Computed values

With DFT (r2SCAN), we obtain for MgBeSe2 (space group Cm) a lattice constant a of 12.91 Å, a lattice constant b of 3.875 Å, a lattice constant c of 6.919 Å, a density of 3.716 g/cm³, a mean distance to the nearest neighbour of 2.325 Å and a β of the conventional cell of 99.05 °.